Simulation summary

Crystal & System & Method & Remark & Total spin magnetisation in charge state 0 [μ_B] & Minimum bond length at the S atom (S–Ga bond), charge state 0 [angstrom] & IAO-based partial atomic charge on S at total charge 0 [e] \\
\hline
oxygen vacancy with incorporated sulfur near the interface between amorphous HfO$_2$ and the amorphous InGaZnO$_4$ beneath it & within non-crystalline InGaZnO$_4$, 0.8 Å from interface no. 1 & DFT-HSE06 & one site in one model & 0.00 & 2.237 & -0.59 \\